Computed values

| Crystal | Space group | Functional | Bulk modulus B0 [GPa] | experiment |
|---|---|---|---|---|
| In₄PS₃ | I4/mmm | r2SCAN+rVV10 | 75 | - |
| Ga₂MgGeN₄ | I4̄2m | r²SCAN | 181 | - |
| VTiB₃ | Cmcm | r²SCAN | 272 | - |
| CaCoN | P42/mmc | r²SCAN | 109 | - |
| Bi₃Pt₂Sb | P2₁ | r²SCAN | 97 | - |
| RuBa₃NaO₆ | R3̄c | r²SCAN | 94 | - |
| HfFe6Ge6-type Mn₆GdGe₆ | - | r²SCAN | 136 | - |
| AuCsSiS₃ | C2/m | r2SCAN+rVV10 | 16 | - |
| ZnNi₆Sb | Fm3̄m | r²SCAN | 191 | - |
| NiMn₂Ti₃P₆O₂₄ | R3 | r2SCAN+U | 132 | - |
| Sn₂AgSc | P4/mmm | r²SCAN | 76 | - |
| Ca₃N | P6₃/mcm | r2SCAN+rVV10 | 28 | - |
| AlGa₃La₃ | Imm2 | r2SCAN+rVV10 | 56 | - |
| Cr₂Al₇Y₂Ca₄SiO₂₄ | P1 | r2SCAN+U | 164 | - |
| In2AlSb3 | I-4m2 | r2SCAN+rVV10 | 50 | - |
| FeCoNi3 | Cmcm | r²SCAN | 212 | - |
| TiTe3 | P21/m | r2SCAN+rVV10 | 36 | - |
| Na2Sr3I8 | C2/m | r²SCAN | 10 | - |
| Zr₂LiS₄ | Fd3̄m | r2SCAN+rVV10 | 63 | - |
| NiTaB | Cmcm | r²SCAN | 273 | - |
| BaNaSbS₃ | P2₁/c | r²SCAN | 31 | - |
| CsSH | I4/m | r²SCAN | 16 | - |
| AlCa₃As₃ | Pnma | r2SCAN+rVV10 | 52 | - |
| TiZr₃Sr₄O₁₂ | P1̄ | r2SCAN+rVV10 | 169 | - |
| Bi₂CoY₆ | P6̄2m | r²SCAN | 59 | - |
| TaFe4Ir | P3m1 | r²SCAN | 205 | - |
| Fe₄DySi₂ | Pnnm | r²SCAN | 137 | - |
| InS | P63/mmc | r2SCAN+rVV10 | 32 | - |
| calcium ferrite-type Al₂CaO₄ | - | r²SCAN | 205 | - |
| bcc Cr | - | r²SCAN | 108 | bulk modulus 160 GPa (bcc) |
| PtSr₄O₆ | R3̄c | r²SCAN | 105 | - |
| Gd2MoO6 | P212121 | r²SCAN | 137 | - |